Computed values

When tellurium dissolved at low concentration in V4AlC3 MAX phase in P6_3/mmc is calculated with r²SCAN, the C-site substitutional solution enthalpy of Te is 7.59 eV, the heat of solution of tellurium on the carbon sublattice at the solubility limit is 8.40 eV and the relaxation volume of Te on the C site is 21.0 Å³. When tellurium dissolved at low concentration in Ti2SiC MAX phase is calculated with r²SCAN, the C-site substitutional solution enthalpy of Te is 5.25 eV, the heat of solution of tellurium on the carbon sublattice at the solubility limit is 5.97 eV and the relaxation volume of Te on the C site is 23.0 Å³.